Calculated properties

compound & symmetry & system & theory & result \\
\hline
stannite Cu$_2$ZnSiTe$_4$ & I$\bar{4}$2m, no. 121 & bromine substituting for tellurium (Br$_{Te}$), 1 out of 16 & r²SCAN+D4 & net spin magnetic moment per cell 1 μ_B; largest atomic spin magnetic moment 0.304 μ_B \\
tetragonal Zr$_2$Cu$_2$GeSiAs$_2$ & P$\bar{4}$m2, no. 115 & - & AM05 & DOS within ~0.4 eV of E$_F$ 0.205 states/eV per atom \\
4H-NbSe2 & P-6m2 & Zr substituting for Nb (site 3 of 3), 1 in 12 & r²SCAN+D3(BJ) & substitutional energy -0.87 eV \\
monoclinic Be$_2$Si$_2$PAs$_3$ & C2, no. 5 & - & r2SCAN & a-axis lattice constant 11.77 Å; unit-cell edge length b 5.283 Å; length of lattice vector c 5.276 Å \\